Computed values

r2SCAN run on Sc4IrZnGa2 in R-3m finished: plasma energy ħω_p = 3.22 eV, rms electron group velocity at EF = 4.17 ×10⁵ m/s, ρ·λ = 20.7 ×10⁻¹⁶ Ω m², lowest free-carrier plasma energy = 3.10 eV, largest principal plasma frequency = 3.46 eV, best-axis ρλ = 18.4 ×10⁻¹⁶ Ω m²
r2SCAN+rVV10 run on AcLi2Te4Y in P2/m finished: ΔE_hull = 48 meV/atom, energy of cohesion = 4.22 eV atom⁻¹, crystal density = 5.61 g/cm^3, SOC-corrected formation energy = -1.532 eV atom⁻¹
r2SCAN + SOC run on Ca6H2O13Si3 in P-1 finished: valence-band spin-splitting energy = 0.00 meV, linear spin-splitting coefficient for holes = 0.00 eV Å, magnitude of the conduction-band spin splitting = 0.00 meV, linear spin-splitting coefficient of the conduction band = 0.00 eV Å
r2SCAN run on Mn3O24P6Sb2V in R3, 121Sb nuclear gamma resonance (NGR) spectrum finished: average isomer shift relative to InSb = -7.02 mm/s
r2SCAN run on Pd12ScTi3 in P4/mmm finished: plasma energy ħω_p = 2.92 eV, rms electron group velocity at EF = 6.82 ×10⁵ m/s, ρ·λ = 41.3 ×10⁻¹⁶ Ω m², lowest free-carrier plasma energy = 2.67 eV, largest principal plasma frequency = 3.03 eV, best-axis ρλ = 37.9 ×10⁻¹⁶ Ω m²
r2SCAN run on BiK4Np3O12 in C2/m finished: Np–O nearest-neighbor distance = 1.97 Å, Bi–O nearest-neighbor distance = 2.31 Å, K–O nearest-neighbor distance = 2.98 Å
r2SCAN run on C3S3Ti2V4 in C2/c finished: occupation n_3p per S atom = 4.6, occupied S 3p band center relative to the Fermi level = -5.33 eV
r2SCAN shifted to the HSE06 gap run on CuF7KZr in Cmcm finished: long-wavelength limit of the optical refractive index n∞ = 1.50, high-frequency dielectric constant = 2.25, refractive index n (λ = 589 nm) = 1.51, birefringence Δn at long wavelengths = 0.029, 589 nm birefringence = 0.033, Abbe number = 76
r2SCAN run on Al3CaLa5 in P63/mcm finished: unscreened plasma energy of the conduction electrons = 2.27 eV, smallest principal Drude plasma energy ħω_p = 1.92 eV, lowest plasmon energy = 11.93 eV, plasmonic quality factor −ε1/ε2 at 633 nm = 0.26, solar absorptance of an opaque sample = 39 %, visible light transmission (VLT) through a 10 nm film = 22 %
r2SCAN run on MnFePtGa in Imm2 finished: theoretical energy gap including spin-orbit interaction = 0.00 eV
r2SCAN+rVV10 shifted to the HSE06 gap run on Ag3Co(NH3)2(CN)6 in C2/c finished: direct absorption onset at α = 1 μm⁻¹ = 4.85 eV, theoretical excess of the optical onset over the energy gap = 0.15 eV, direct absorption onset at α = 10 μm⁻¹ = 5.03 eV, α_dir(589 nm) = 0.00 per μm, theoretical maximum power conversion efficiency of a 0.5 μm thick solar cell from direct absorption = 0.0 %
r2SCAN+rVV10 run on C9H9CuNO2S in P-1 finished: ΔE_hull = 309 meV/atom, energy of cohesion = 4.79 eV atom⁻¹, crystal density = 1.94 g/cm^3
r2SCAN+U+rVV10 run on Mn2IBr3 in P-3m1 finished: Curie-Weiss temperature θCW = 5.5 K
r2SCAN run on Ni5Ir3 in P4/mmm finished: occupation n_3d per Ni atom = 8.8, occupied Ni 3d band center relative to the Fermi level = -2.20 eV, occupation n_5d per Ir atom = 7.9, occupied Ir 5d band center relative to the Fermi level = -3.95 eV
r2SCAN+rVV10 run on I8LaNaPb2 in P2/m finished: avg. Bader charge (Na) = 0.87 e, avg. Bader charge (Pb) = 1.04 e, avg. Bader charge (La) = 1.89 e, avg. Bader charge (I) = -0.60 e
r2SCAN run on CoHfNiSn in F-43m finished: absorption cross section per unit volume of a small sphere in water from 400 to 700 nm = 12 μm²/μm³, absorption cross section per unit volume of a small sphere in water from 700 to 1350 nm = 5.9 μm²/μm³